DFT results

* 4H-silicon carbide (#186), vanadium incorporated on the C sublattice, 4H, C k site, +3 charge state, off-center V, resembling a vacancy–interstitial pair, free-carrier scattering neglected, defect concentration 1×10²⁰ cm⁻³, 300 K, RTA: HSE06 (partly with r²SCAN force constants) + T-matrix and Boltzmann transport (remark: the same calculation in r2SCAN missed its lab check on dopants that give free carriers; the defect's scattering is probably a little low; from a small supercell, whose images affect the defect strongly) frequency below which phonons contribute 50% of κ_L 2.1 THz, phonon MFP Λ at κ_cum/κ_L = 50% 2300 nm
* zinc-blende GaAs (F-43m), W on Ga's site, charge +1, 2 unpaired electrons, no free-carrier scattering, 1e20 defects/cm³, 300 K, relaxation-time approximation: r²SCAN + T-matrix and Boltzmann transport (remark: this method missed its lab check on dopants that give free carriers; the defect's scattering is probably a little low; leaves out scattering by the defect's spin or reorientation) frequency below which phonons contribute 50% of κ_L 1.5 THz, phonon MFP Λ at κ_cum/κ_L = 50% 150 nm
* beta-Ga2O3 (C2/m), Pt on Ga's site, octahedral Ga site, charge +1, no free-carrier scattering, 1e20 defects/cm³, 300 K, relaxation-time approximation: HSE06 (partly with r²SCAN force constants) + T-matrix and Boltzmann transport (remark: the same calculation in r2SCAN missed its lab check on dopants that give free carriers; the defect's scattering is probably a little low) frequency below which phonons contribute 50% of κ_L 2.2 THz, phonon MFP Λ at κ_cum/κ_L = 50% 69 nm
* indium gallium zinc oxide (#160), As incorporated on the In sublattice, ordered host, 1×10²⁰ defects per cm³ in charge state +2, at 300 K, within the RTA, excluding free-carrier scattering: HSE06 (partly with r²SCAN force constants) + T-matrix and Boltzmann transport (remark: the same calculation in r2SCAN missed its lab check on dopants that give free carriers; the defect's scattering is probably a little low; the real, disordered material conducts heat much less well) frequency below which phonons contribute 50% of κ_L 1.6 THz, phonon MFP Λ at κ_cum/κ_L = 50% 230 nm
* aluminum nitride, P incorporated on the Al sublattice, q = +2, defect density 1×10²⁰ cm⁻³, RTA at 300 K, without phonon-carrier scattering: PBEsol (partly with r²SCAN force constants) + T-matrix and Boltzmann transport (remark: the same calculation in r2SCAN missed its lab check on dopants that give free carriers; the defect's scattering is probably a little low) frequency below which phonons contribute 50% of κ_L 4.2 THz, phonon MFP Λ at κ_cum/κ_L = 50% 390 nm
* diamond (carbon), Nb at a substitutional site, charge state -1, 2 unpaired electrons, free-carrier scattering neglected, defect concentration 1 × 10²⁰ cm⁻³, T = 300 K, RTA: r²SCAN + T-matrix and Boltzmann transport (remark: this method missed its lab check on dopants that give free carriers; leaves out scattering by the defect's spin or reorientation) frequency below which phonons contribute 50% of κ_L 11 THz, phonon MFP Λ at κ_cum/κ_L = 50% 160 nm
* cubic BAs (F-43m), interstitial Na, charge +1, no free-carrier scattering, 1e20 defects/cm³, 300 K, relaxation-time approximation: HSE06 (partly with r²SCAN force constants) + T-matrix and Boltzmann transport (remark: the same calculation in r2SCAN missed its lab check on dopants that give free carriers) frequency below which phonons contribute 50% of κ_L 3.1 THz, phonon MFP Λ at κ_cum/κ_L = 50% 550 nm
* silicon, Cu interstitial, q = +1, defect density 1×10²⁰ cm⁻³, RTA at 300 K, without phonon-carrier scattering: PBEsol (partly with r²SCAN force constants) + T-matrix and Boltzmann transport (remark: the same calculation in r2SCAN missed its lab check on dopants that give free carriers) frequency below which phonons contribute 50% of κ_L 2.3 THz, phonon MFP Λ at κ_cum/κ_L = 50% 280 nm
* cubic boron nitride, P incorporated on the B sublattice, charge state +1, 1 unpaired electron, free-carrier scattering neglected, defect concentration 1 × 10²⁰ cm⁻³, T = 300 K, RTA: r²SCAN + T-matrix and Boltzmann transport (remark: this method missed its lab check on dopants that give free carriers; the defect's scattering is probably a little low; leaves out scattering by the defect's spin or reorientation) frequency below which phonons contribute 50% of κ_L 7.2 THz, phonon MFP Λ at κ_cum/κ_L = 50% 410 nm
* alpha-alumina, Li incorporated on the Al sublattice, q = -2, defect density 1×10²⁰ cm⁻³, RTA at 300 K, without phonon-carrier scattering: r²SCAN + T-matrix and Boltzmann transport (remark: this method missed its lab check on dopants that give free carriers; the defect's scattering is probably a little low) frequency below which phonons contribute 50% of κ_L 4.5 THz, phonon MFP Λ at κ_cum/κ_L = 50% 62 nm